Computed values

[r2SCAN meta-GGA] Ba2Pt3AgSn4 (space group P-4m2): DOS within ~0.4 eV of E_F = 0.479 states/eV per atom
[HSE12s] A15-type V3Ge, point defect Cd_Ge, 1 out of 8: DOS within ~0.4 eV of E_F = 0.783 states/eV per atom